{"formula": "In3GaP3Bi", "sg": "#25", "xc": "DFT-LDA", "density of electronic states g(E) within roughly 0.2 eV on either side of the Fermi level [states/eV per atom]": 0.058}